First-principles data

When hexagonal RbGaSn [P63/mmc] is calculated with r²SCAN, the formation energy per atom is -0.27 eV/atom. We ran r²SCAN on Ba5MgIn4 [P4/mmm] and found that its formation energy per atom is -0.43 eV/atom. We ran r²SCAN+rVV10 on Cs2Sc2TiS6 [C2/m] and found that its formation energy per atom is -1.90 eV/atom. We ran r²SCAN on W5SiB2 [I4/mcm] and found that its formation energy per atom is -0.27 eV/atom. We ran r²SCAN on rhombohedral SrLa2Zn2Ga2 [R-3m] and found that its formation energy per atom is -0.47 eV/atom. When ScPdAl2 [Cmcm] is calculated with r²SCAN, the formation energy per atom is -0.81 eV/atom. We ran r²SCAN+rVV10 on tetragonal Rb2YbBr4 [I4/mmm] and found that its formation energy per atom is -2.06 eV/atom. When monoclinic CuInTiSe3 [P21/m] is calculated with r²SCAN, the formation energy per atom is -0.81 eV/atom.